DFT results

Within r²SCAN, tetragonal HfO2 (uniaxial strain ∥ [110]: +0.8%) is found to have a strain energy of 0.939 meV per atom and a uniaxial tensile stress (negative in compression) of 3.766 GPa.
Hf2Ge [I4/mcm] was studied in r²SCAN+SOC, where its electronic density of states near the Fermi level (within about 0.2 eV) equals 0.368 states/eV per atom.
Within r²SCAN+D3(BJ), hexachlorobenzene (C6Cl6) is found to have a mass per unit volume of 2.088 g cm⁻³, an average distance from each atom to its closest neighbor of 1.554 angstrom, a unit-cell edge length a of 7.969 angstrom, a unit-cell parameter b of 5.075 angstrom, a cell parameter along the c axis of 11.74 angstrom and an angle between the a and c axes of the conventional cell of 107.5 deg.
Within GGA-PBEsol, La3Li3Bi4 [I-43d] is found to have a cell volume per atom of 25.6 Å3/atom.
Within PBEsol+D3, InGa3Sb2As2 [P3m1] is found to have a formation energy of -0.13 eV/atom.
Within r²SCAN, Zn4Cu3 [I4/mmm] is found to have a unit-cell edge length a of 2.976 angstrom, a cell parameter along the c axis of 20.09 angstrom, a mass per unit volume of 8.436 g cm⁻³, an average distance from each atom to its closest neighbor of 2.516 angstrom, a smallest first-neighbour distance of copper of 2.502 angstrom and a longest Cu–X distance (X = first-shell neighbor) of 2.976 angstrom.
Within r²SCAN+D3(BJ), Kr [Fm-3m] is found to have a cell volume per atom of 46.3 Å3/atom.
Within GGA-PBEsol, Cs2MnF6 [P-3m1] (-2% (0001) biaxial strain) is found to have a unit-cell edge length a of 5.939 angstrom, a cell parameter along the c axis of 5.099 angstrom, a mass per unit volume of 4.635 g cm⁻³, an average distance from each atom to its closest neighbor of 2.086 angstrom, a smallest first-neighbour distance of cesium of 3.020 angstrom and a longest Cs–X distance (X = first-shell neighbor) of 3.212 angstrom. As measured, unstrained Cs2MnF6 (K2PtCl6 type, Fm-3m) has a density of 4.068 g/cm³ (X-ray density).
C2H6Hg [P21/c] (under an applied pressure of 2 GPa) was studied in Hartree-Fock, where its computed minimum direct energy gap equals 11.40 eV.
LaPtSn2Si [I4mm] (with the lattice vectors of LaPtGe2Si) was studied in PET-OMat-S (machine-learned potential), where its arithmetic mean of the Voigt and Reuss shear moduli equals 50.39 GPa, its modulus of elasticity (Hill average) equals 138.0 GPa, its C11 equals 241.4 GPa, its C12 equals 113.0 GPa, its C13 equals 162.7 GPa and its C33 equals 238.8 GPa.
Within GGA-PBEsol, Lu2BiO2 [I4/mmm] is found to have a minimum optical phonon frequency ω_min at the Γ point (imaginary modes negative) of 52.69 cm⁻¹.
Within PBEsol+U, Rb2FeO4 [Cmcm] (no spin) (remark: doubtful: it includes the strain energy of another functional's geometry) is found to have an E − E_FM (reference started ferromagnetic) of 926.2 meV per Fe atom.
Mo4IrRhCu2 [P4/mmm] (-3% (001) biaxial strain) was studied in GGA-PBEsol, where its cell volume per atom equals 13.5 Å3/atom.
Within BLYP, Sn3HfO8 [C222] (with the lattice vectors of Sn3GeO8) is found to have a hole eff. mass (directional harmonic avg.) of 2.175 m_0.
Within mTASK, SrPb2SnTe3S [Pm] (with the lattice vectors of CaPb2SnTe3S) is found to have a hole eff. mass (directional harmonic avg.) of 0.139 m_0.
Within HSE, MgCu2-type ScNi2 is found to have an electronic density of states near the Fermi level (within about 0.2 eV) of 0.454 states/eV per atom.
C6H12O6Re2S2 [P-1] (under an applied pressure of 8 GPa) was studied in TASK, where its CBM effective mass equals 2.31 m_0.
Within r²SCAN+D3(BJ)-ATM+SOC, h-W2N3 (under an applied pressure of 4.5 GPa) is found to have an electronic density of states near the Fermi level (within about 0.2 eV) of 0.360 states/eV per atom.
Ga2SSe2 [Immm] was studied in WC, where its formation energy equals -0.45 eV/atom.
tetragonal KNbO3 (-2% (110) biaxial strain) was studied in r²SCAN, where its strain energy equals 9.133 meV per atom and its mean in-plane stress σ_∥ (positive = tensile) equals -5.553 GPa.
Within r²SCAN, HfNb6C2N5 [Imm2] (under an applied pressure of 8 GPa) is found to have an electronic density of states near the Fermi level (within about 0.4 eV) of 0.392 states/eV per atom.
GaAl5P4As2 [Cm] was studied in GGA-PBEsol, where its computed minimum direct energy gap equals 1.468 eV.
Pd5SnGa [P4/mmm] was studied in GGA-PBEsol, where its electronic density of states near the Fermi level (within about 0.2 eV) equals 0.331 states/eV per atom.
Within HISS, W4CoAl3 [Cm] is found to have an electronic density of states near the Fermi level (within about 0.2 eV) of 0.314 states/eV per atom, a spin polarisation of the electronic states near the Fermi level of -5.47 % and a max. atomic spin moment m_s of 1.968 μ_B.